Simulation summary

1. Al3InTe4 (space group P6_3mc, #186): r2SCAN and r2SCAN+rVV10 (remark: signs depend on the cell's orientation) bare electronic contribution to r33 -1.23 pm/V, bare electronic contribution to r13 0.01 pm/V, bare electronic contribution to r51 0.02 pm/V
2. MoWS4 (space group Cmm2, #35): r2SCAN and r2SCAN+rVV10 (remark: signs depend on the cell's orientation) bare electronic contribution to r13 -0.30 pm/V, bare electronic contribution to r51 -0.30 pm/V, bare electronic contribution to r33 0.20 pm/V, bare electronic contribution to r23 0.25 pm/V, bare electronic contribution to r42 0.10 pm/V
3. ZnCd2Te2Se (space group Cmc2_1, #36): r2SCAN and r2SCAN+rVV10 (remark: signs depend on the cell's orientation) bare electronic contribution to r33 3.71 pm/V, bare electronic contribution to r13 -1.58 pm/V, bare electronic contribution to r23 -1.58 pm/V, bare electronic contribution to r42 -1.57 pm/V, bare electronic contribution to r51 -1.61 pm/V
4. ZnInGaTe3S (space group P1): r2SCAN and r2SCAN+rVV10 (remark: signs depend on the cell's orientation) bare electronic contribution to r52 -4.18 pm/V, bare electronic contribution to r41 -4.14 pm/V, bare electronic contribution to r63 -4.21 pm/V, bare electronic contribution to r22 -0.56 pm/V, bare electronic contribution to r53 -0.31 pm/V, bare electronic contribution to r21 0.66 pm/V
5. Bi2GeO5 (space group Cm): r2SCAN (remark: signs depend on the cell's orientation) bare electronic contribution to r11 -1.21 pm/V, bare electronic contribution to r33 -2.04 pm/V, bare electronic contribution to r42 0.24 pm/V, bare electronic contribution to r31 0.50 pm/V, bare electronic contribution to r62 0.09 pm/V, bare electronic contribution to r13 0.49 pm/V
6. Ti3GeO8 (space group C222, #21): r2SCAN (remark: signs depend on the cell's orientation) bare electronic contribution to r63 -0.92 pm/V, bare electronic contribution to r41 -0.93 pm/V, bare electronic contribution to r52 -0.91 pm/V
7. GaInZnTe2Se2 (space group C2, #5): r2SCAN and r2SCAN+rVV10 (remark: signs depend on the cell's orientation) bare electronic contribution to r12 4.64 pm/V, bare electronic contribution to r61 4.81 pm/V, bare electronic contribution to r43 -3.14 pm/V, bare electronic contribution to r32 -3.07 pm/V, bare electronic contribution to r22 0.57 pm/V, bare electronic contribution to r41 0.15 pm/V
8. zinc-blende aluminum antimonide: r2SCAN and r2SCAN+rVV10 (remark: signs depend on the cell's orientation) bare electronic contribution to r41 -2.45 pm/V
9. Al4Sb3As (space group P-43m, #215): r2SCAN and r2SCAN+rVV10 (remark: signs depend on the cell's orientation) bare electronic contribution to r41 2.15 pm/V
10. Sr3Ga3Ge2NbO14 (space group P321, #150): r2SCAN (remark: signs depend on the cell's orientation) bare electronic contribution to r11 0.41 pm/V, bare electronic contribution to r41 0.00 pm/V
11. Al14Mg3O24 (space group Cm, #8): r2SCAN (remark: signs depend on the cell's orientation) bare electronic contribution to r13 0.01 pm/V, bare electronic contribution to r33 0.02 pm/V, bare electronic contribution to r53 0.04 pm/V, bare electronic contribution to r31 0.04 pm/V, bare electronic contribution to r42 -0.04 pm/V, bare electronic contribution to r11 -0.02 pm/V
12. HgAsP (space group R3m, #160): r2SCAN and r2SCAN+rVV10 (remark: signs depend on the cell's orientation) bare electronic contribution to r33 2.32 pm/V, bare electronic contribution to r22 1.99 pm/V, bare electronic contribution to r51 -1.42 pm/V, bare electronic contribution to r13 -1.01 pm/V
13. MoW2Se2S4 (space group P-6m2, #187): r2SCAN and r2SCAN+rVV10 (remark: signs depend on the cell's orientation) bare electronic contribution to r22 0.43 pm/V
14. SnBe2GeP4 (space group I-4, #82): r2SCAN (remark: signs depend on the cell's orientation) bare electronic contribution to r63 -1.29 pm/V, bare electronic contribution to r41 -1.34 pm/V, bare electronic contribution to r51 0.23 pm/V, bare electronic contribution to r13 0.23 pm/V
15. CdCa2P2 (space group Cmc2_1, #36): r2SCAN (remark: signs depend on the cell's orientation) bare electronic contribution to r33 0.81 pm/V, bare electronic contribution to r23 0.51 pm/V, bare electronic contribution to r51 -0.40 pm/V, bare electronic contribution to r13 -0.39 pm/V, bare electronic contribution to r42 0.53 pm/V
16. RhGaCa2O5 (space group Cmc2_1, #36): r2SCAN (remark: signs depend on the cell's orientation) bare electronic contribution to r33 -0.55 pm/V, bare electronic contribution to r42 -0.46 pm/V, bare electronic contribution to r51 0.39 pm/V, bare electronic contribution to r13 0.29 pm/V, bare electronic contribution to r23 -0.38 pm/V